First-principles data

monoclinic Y2CaTe4 (space group P2/m) | evGW0 from r2SCAN | minimum direct band gap (evGW0) 2.05 eV
PF5 (space group P63/mmc) | evGW0 from r2SCAN | minimum direct band gap (evGW0) 14.15 eV
xenotime YPO4 (space group I4_1/amd) | evGW0 from r2SCAN | minimum direct band gap (evGW0) 9.64 eV; vs expt.: band gap = 8.1 eV
monoclinic C2H6S2 (space group P2_1/c) | evGW0 from r2SCAN | minimum direct band gap (evGW0) 6.87 eV
orthorhombic TiSc2O5 (space group Cmc2_1) | evGW0 from r2SCAN | minimum direct band gap (evGW0) 6.07 eV
ZnSc2O4 (space group Fd-3m) | evGW0 from r2SCAN | minimum direct band gap (evGW0) 5.98 eV